Calculated properties

## cubic F3 H1 K4 (space group No. 221)
PBEsol results
hole effective mass mh* harmonically averaged over directions: 1.172 mₑ
Hill-averaged shear modulus GH: 16.66 GPa
polycrystalline Young's modulus (Hill): 41.92 GPa
ω_max(Γ) of the simulation cell: 665.2 1/cm
alloy formation enthalpy from the Fm-3m parent compounds KF and KH: 4.216 meV per atom
ν (Hill average): 0.258